Compound  Symmetry  Case  Functional  Result
rhombohedral titanium ruthenium phosphide (Ti2Ru3P2)  R3m  -  PET-OMat-S (machine-learned potential)  lowest ω_opt(Γ) (< 0 if imaginary) 129.2 cm^-1
orthorhombic potassium copper telluride (KCuTe)  Cmcm  -  DFT-r2SCAN  hole conductivity effective mass (directional harmonic mean) 0.791 m_0
tetragonal hafnium tin oxide (HfSnO4)  I-4m2  (110)-plane biaxial strain: +0.8%  PET-OMAD-S (machine-learned potential)  average lattice thermal conductivity at 300 K 16.78 W/(m·K); lattice thermal conductivity perpendicular to the c axis at 300 K 20.46 W/(m·K); c-axis lattice thermal conductivity at 300 K 9.438 W/(m·K); Tr(κL)/3 at 300 K with zero isotopic mass variance 16.97 W/(m·K)
tetragonal Mg2PbSiBi4  I-4  -  DFT-r2SCAN  lowest ω_opt(Γ) (< 0 if imaginary) 24.05 cm^-1